Simulation summary

monoclinic As4NbP4Ta3 (Cm, no. 8) was studied in DFT-PBEsol, where its density of states within about 0.4 eV of the Fermi energy equals 0.127 states/eV per atom and its E_mix (ref. NbAsP and TaAsP, both Cm) equals 3.682 meV atom⁻¹.
Within DFT-PBE, monoclinic As4K4NiPd (C2/m, no. 12) is found to have a cell volume per atom of 28.3 Å³/atom.